r2SCAN+rVV10 run on α-cristobalite SiO2(101) with 4.9 single silanols per nm², O atom (in C3H9O3Si; bonded to H and O; accepting an H bond from O, donating an H bond to O) of the adsorbed product of the step O-SiMe3* + O3 → O-SiMe2(CH2-OOOH)* (earlier: SiMe3(NMe2) binds at O-H and loses NMe2 as HNMe2), coverage 0.61 per nm² (remark: the product may have lower forms) finished: O–H bond length = 0.98 angstrom, bond distance R(O–O) = 1.42 angstrom, d(H···A) of the H-bond accepted from O = 1.92 angstrom, H-to-acceptor separation in the H bond donated to oxygen = 2.17 angstrom, height relative to the topmost heavy atom of the surface before adsorption = 1.5 angstrom